Simulation summary

* Si(100)-2×1 covered by NH2 and H (one each per dimer), same-side NH2 arrangement along the dimer row, reaction N-H* + Hf(NEtMe)4 → N-Hf(NEtMe)3* + HNEtMe (first ligand exchange), 1.18 nm² cell: transition-state theory on ωB97M-V//r2SCAN+rVV10 (remark: r2SCAN+rVV10 missed its lab check on barriers; crowded by its periodic images) log10 of the rate constant of crossing the barrier in s⁻¹ (from the adsorbed state, 100 °C) 7.5, log10 of the rate constant of crossing the barrier in s⁻¹ (from the adsorbed state, 200 °C) 8.5, log10 of the rate constant of crossing the barrier in s⁻¹ (from the adsorbed state, 300 °C) 9.3, log10 of the rate constant of crossing the barrier in s⁻¹ (from the adsorbed state, 400 °C) 9.8